amorphous SiO<sub>2</sub> surface carrying 4.1 × 10¹⁴ OH/cm², band of the symmetric Si-Cl stretch of Cl bonded to Si (mixed with the skeletal bend at Si bonded to two Cl, O and Si; Si-Si stretch of Si bonded to three Cl and Si; the lower in wavenumber of 2 such; one mode per cell) at the reacting site after the step O-H* + Si2Cl6 → O-Si(SiCl3)Cl2* + HCl (SiCl3 = trichlorosilyl), supercell cross-section 1.5 nm² | r2SCAN+rVV10 (remark: such values missed their lab check in r2SCAN+rVV10; one small patch, and a learned potential made the glass; the product may have lower forms; less sure, as it couples to atoms that were held) | harmonic wavenumber 382 cm-1 | harmonic wavenumber with D in place of H 383 cm-1